First-principles data

We ran HISS on PtVSe2Te2 (Cm) (magnetic ordering: UUD) and found that its computed band gap is 0.00 eV.

When scandium oxide (ScO2) (C2/m) (-2.4% (001) biaxial strain) is calculated with DFT-PBEsol (remark: doubtful), the hole mass (harmonic mean over directions) is 2.227 m_e.

When strontium copper oxide (SrCu2O4) (I4_1/a) is calculated with DFT-PBEsol, the formation energy is -1.36 eV per atom.

When Pt3SeS3Te2 (P3m1) is calculated with DFT (LDA), the computed band gap is 0.00 eV.

We ran DFT-HSE06 on NbRu5PtAl5 (I-4m2) (remark: without LO-TO splitting) and found that its highest zone-center phonon is 391 cm⁻¹.

When Nb5Ir intermetallic (C2/m) is calculated with DFT-r2SCAN, the density of states within about 0.2 eV of the Fermi level is 0.550 states/eV per atom, the shear modulus (Hill average) is 76.01 GPa, the Young's modulus (Hill average) is 203.4 GPa, the Poisson's ratio (Hill average) is 0.338, the longitudinal speed of sound in a polycrystal is 5.435 km/s and the transverse speed of sound in a polycrystal is 2.687 km/s.

When RuCoPtAl intermetallic (F-43m) is calculated with SOGGA, the lowest optical phonon at the zone centre (negative if imaginary) is 177.6 cm⁻¹.

We ran M11-L on downeyite (SeO2) (under uniaxial strain of -3.6% in the [100] direction) and found that its median energy of the optical transitions is 7.717 eV.

When IrNiAg3Pt2 intermetallic (Cm) (cell parameters taken from IrNiCu2Ag3) is calculated with DFT-r2SCAN, the density of states within about 0.2 eV of the Fermi level is 0.661 states/eV per atom, the spin polarisation near the Fermi level is -31.18 % and the largest spin moment on one atom is 0.900 μB.

We ran HSE06+D3 on C10H10Br6IN2P (C2/m) and found that its computed band gap is 1.81 eV.

When zirconium boride (ZrB12) (Fm-3m) is calculated with DFT-r2SCAN, the formation energy is -0.23 eV per atom.

We ran MACE-MPA-0 (machine-learned potential) on SnCdSeTe (Amm2) (remark: doubtful: it includes the strain energy of another functional's geometry) and found that its formation energy is -0.27 eV per atom.